crystal; system; theory; remark; result
interstitially incorporated Zr in amorphous Ni50Zr50; largest interstitial voids as initial sites, relaxed, arithmetic mean over sites; r2SCAN; "not checked against measurements; a learned potential made the glass"; "insertion energy relative to bulk Zr 0.28 eV; solution energy at the easiest hop's saddle against bulk Zr 1.46 eV"
amorphous GaZnO_x (Ga/Zn = 1/5); "O atom (bonded to 4 Zn; 3.01 Å from the defect) at interstitial H (charge -1; as H on metal; nearest metals Zn at 1.6 Å, Zn at 1.7 Å, Zn at 3.1 Å, Zn at 3.5 Å and Ga at 3.5 Å)"; r2SCAN; "not checked against measurements; a learned potential made the glass; usually not the lowest form at this charge; includes a lasting rearrangement of the glass; without the cell's charged background, about 0.2 eV higher per unit of positive charge; with the core hole its sign may differ"; "initial-state chemical shift of the O 1s binding energy from its mean in the defect-free film -0.31 eV; initial-state O 1s core-level shift (CLS) from the same atom's binding energy in the pristine structure 0.14 eV"